Simulation summary

Task: estimate the r2SCAN+rVV10 result for the reaction Si4H10(g) → Si2H5* + Si2H5* (dissociative adsorption) at two bonded surface atoms (bare Ge and bare Ge) on otherwise hydrogen-terminated Ge(110) surface (1.36 nm² surface cell).
Answer: length of the new Si-Ge bond in the product (shorter of two) 2.40 Å and length of the new Si-Ge bond in the product (longer of two) 2.41 Å